compound & symmetry & theory & result \\
\hline
Ta6VCr2Co3 & Immm & GGA-PBEsol & computed band gap Eg 0.00 eV \\
tetragonal TiBaN2 & #129 & PBEsol+DMFT & highest long-lived on-site d-electron moment in the paramagnetic (PM) phase 0.022 μB; instantaneous d-shell moment (maximum over sites) 1.383 μB \\